First-principles data

1. hexagonal LiZnSb [P63mc]: r2SCAN ΔEf -0.5 eV atom⁻¹
2. FrTl2NbS4 [I-42m]: PBEsol+SOC (remark: doubtful: it includes the strain energy of another functional's geometry) ΔEf -0.8 eV atom⁻¹
3. Ba2ZnCd3Ge4 [C222]: PET-MAD-S 1.6 (machine-learned potential) ΔEf -0.4 eV atom⁻¹
4. YInS2 [P63/mmc]: HSE06 ΔEf -1.6 eV atom⁻¹
5. Al₂BaO₄ [#5]: r2SCAN ΔEf -3.3 eV atom⁻¹; vs measured: Al2BaO4 (P63): formation enthalpy = -557.88 kcal/mol (298 K)
6. CoCu₃ [#47]: PBEsol ΔEf 0.1 eV atom⁻¹
7. Hf₂Si₃C₅ [#119]: r2SCAN ΔEf -0.2 eV atom⁻¹
8. B₄N₃P [#156]: PBEsol ΔEf -0.7 eV atom⁻¹